Calculated properties

Formula, Case, Functional, Remark, Voronoi spin population of the atom [electrons]
silicon, "nearest-neighbor Sb_Si–V_Si pair, charge 0, spin 1/2, about Cs symmetry, nucleus: Si with 4 Si at 2.36 Å, 5.92 Å from the atom with the most spin", DD-PBE0 on HSE06 geometries, the ground state is unsure, 0.016
4H-silicon carbide, "nearest-neighbor V_C–V_Si pair, 4H polytype, charge -3, spin 1/2, on the hexagonal site of C and the quasi-cubic site of Si, about Cs symmetry, nucleus: Si with 3 C at 1.87 to 1.90 Å, with the most spin", r2SCAN on HSE06 geometries, -, 0.399